a-InGaZnO4 (low density, 5.53 g/cc), O atom (bonded to 1 Ga and 3 Zn at 1.89 to 2.20 Å), sample 3, generated by quenching, no defect introduced
functional: HSE06 on r²SCAN geometries
remark: such values missed their lab check; a learned potential made the glass
¹⁷O quadrupolar coupling constant C_Q: -1.79 MHz